DFT results

We ran DFT (r2SCAN) on HfMgSc$_2$As$_4$ in P2/m, monoclinic and found that its formation enthalpy is -1.25 eV atom⁻¹.

We ran DFT (r2SCAN) on FrBH4 in F-43m and found that its formation enthalpy is -0.43 eV atom⁻¹.

When C$_8$H$_7$ClO$_2$S in P2$_1$/c, monoclinic is calculated with r2SCAN+rVV10, the formation enthalpy is -0.26 eV atom⁻¹.

When Pr$_4$Na$_5$Ge$_4$O$_{16}$F in I$\bar{4}$, tetragonal is calculated with DFT (r2SCAN), the formation enthalpy is -2.61 eV atom⁻¹.

When ZnRhCoNb in F$\bar{4}$3m, cubic is calculated with DFT (r2SCAN), the formation enthalpy is -0.36 eV atom⁻¹.

When In$_8$Ag$_3$Ba$_3$ in C2/m, monoclinic is calculated with DFT (r2SCAN), the formation enthalpy is -0.40 eV atom⁻¹.

We ran DFT (r2SCAN) on Ag$_2$CsF$_7$ in C2/c, monoclinic and found that its formation enthalpy is -1.63 eV atom⁻¹.

We ran r2SCAN+U on CaCrTiP$_3$O$_{12}$ in R3c, rhombohedral and found that its formation enthalpy is -2.83 eV atom⁻¹.

When FeCr$_2$B$_2$ in Immm, orthorhombic is calculated with DFT (r2SCAN), the formation enthalpy is -0.24 eV atom⁻¹.

When ordered Mg$_{0.5}$Zn$_{0.5}$Ga$_3$ in P4/mmm, tetragonal is calculated with DFT (r2SCAN), the formation enthalpy is 0.01 eV atom⁻¹.

We ran DFT (r2SCAN) on CuNi$_3$Ca$_3$ in Cmcm, orthorhombic and found that its formation enthalpy is -0.09 eV atom⁻¹.

We ran DFT (r2SCAN) on Ga$_4$Pd$_3$RhLa$_2$ in P$\bar{4}$m2, tetragonal and found that its formation enthalpy is -0.87 eV atom⁻¹.

We ran DFT (r2SCAN) on Ni$_2$CoV$_3$ in P4/mmm, tetragonal and found that its formation enthalpy is -0.13 eV atom⁻¹.

We ran DFT (r2SCAN) on Zn$_3$Rh$_4$W in P4/mmm, tetragonal and found that its formation enthalpy is -0.41 eV atom⁻¹.

When VMnKCl$_6$ in P312, trigonal is calculated with r2SCAN+U+rVV10, the formation enthalpy is -1.72 eV atom⁻¹.

We ran DFT (r2SCAN) on Ru$_2$FeV in P4/mmm, tetragonal and found that its formation enthalpy is -0.22 eV atom⁻¹.

We ran r2SCAN+rVV10 on C$_{16}$H$_{16}$N$_2$O$_4$S in P2$_1$, monoclinic and found that its formation enthalpy is -0.14 eV atom⁻¹.

We ran r2SCAN+rVV10 on CeBr$_3$Cl in Imma, orthorhombic and found that its formation enthalpy is -1.83 eV atom⁻¹.

When Fe$_2$La$_2$C$_3$ in C2/m, monoclinic is calculated with DFT (r2SCAN), the formation enthalpy is -0.11 eV atom⁻¹.

We ran r2SCAN+rVV10 on Tl$_2$RbIF$_2$ in P2$_1$/m, monoclinic and found that its formation enthalpy is -1.84 eV atom⁻¹.

When Zr3Ag4 in I4/mmm is calculated with DFT (r2SCAN), the formation enthalpy is -0.10 eV atom⁻¹.

When Ga$_2$CuTa in P4/mmm, tetragonal is calculated with DFT (r2SCAN), the formation enthalpy is -0.20 eV atom⁻¹.

When Cs4Cr2S5 in P-1 is calculated with r2SCAN+rVV10, the formation enthalpy is -1.24 eV atom⁻¹.

When Pt$_2$YO$_6$ in P$\bar{3}$1m, trigonal is calculated with DFT (r2SCAN), the formation enthalpy is -1.49 eV atom⁻¹.

We ran DFT (r2SCAN) on Y$_4$C$_2$Te in Cmcm, orthorhombic and found that its formation enthalpy is -0.78 eV atom⁻¹.

When Yb$_3$OSF$_5$ in Pm, monoclinic is calculated with DFT (r2SCAN), the formation enthalpy is -3.68 eV atom⁻¹.

We ran r2SCAN+rVV10 on ZrLa$_2$Cs$_2$Se$_6$ in C2/m, monoclinic and found that its formation enthalpy is -1.93 eV atom⁻¹.

We ran DFT (r2SCAN) on SnAu$_6$Ca$_2$ in P$\bar{3}$m1, trigonal and found that its formation enthalpy is -0.57 eV atom⁻¹.

We ran DFT (r2SCAN) on PtRhTiSc in F$\bar{4}$3m, cubic and found that its formation enthalpy is -0.95 eV atom⁻¹.

We ran r2SCAN+rVV10 on C22H24Cl2Cu2F2N4O12 in P-1 and found that its formation enthalpy is -0.24 eV atom⁻¹.

We ran r2SCAN+rVV10 on ordered Hg$_{0.5}$Cd$_{0.5}$I in R3m, rhombohedral and found that its formation enthalpy is -0.45 eV atom⁻¹.

We ran r2SCAN+U on MnTl$_2$F$_8$ in P$\bar{1}$, triclinic and found that its formation enthalpy is -2.22 eV atom⁻¹.